Simulation summary

optB88-vdW predicts that the (100) surface of Ga4AlN3P2 (C2) (11.5 Å film) has an electron affinity (EA) of 4.97 eV.

TASK predicts that PbPo(0 0 1) surface (Fm-3m) (16.4 Å film) has an electron affinity (EA) of 3.25 eV.

r²SCAN predicts that a (0 0 1) slab of lanthanum titanium oxide (LaTiO3) (C2/m) (17.5 Å film) has an electron affinity (EA) of 2.56 eV.

r²SCAN predicts that NaFeGe2O6 pyroxene(0 0 1) surface (10.5 Å film) (remark: not the ground state) has an electron affinity (EA) of 6.30 eV.

optB88-vdW predicts that a (100)-oriented film of Rb2NbO3F (about 10 Å thick, with Na for the outermost Rb) has an electron affinity (EA) of 4.06 eV.

HSE06+D3 predicts that an ultrathin sheet of GaAlSeS (P3m1) (1 layer) (remark: doubtful) has an electron affinity (EA) of 3.20 eV.

HSE06 gives a (11-20) slab of calcium silver gold arsenide (Ca2AgAuAs2) (P-6m2) (4.4 Å film) an electron affinity (EA) of 3.21 eV.

PBEsol gives cubic Cs2NaAlF6(1 1 0) surface (12.1 Å film) an electron affinity (EA) of 1.65 eV.

r2SCAN+D3(BJ) gives In2Ga2P3As(11-20) surface (P3m1) (4.0 Å film) an electron affinity (EA) of 3.66 eV.

r²SCAN gives the (11-20) surface of Ba2NH (P-3m1) (7.7 Å film) an electron affinity (EA) of 0.92 eV.

WC gives ZnIn4P4S(11-20) surface (R3m) (6.2 Å film) an electron affinity (EA) of 4.52 eV.

rMS-RPBEl predicts that Ag2SnSSe2(0 1 0) surface (Cmc21) (3.6 Å film) has an electron affinity (EA) of 3.96 eV.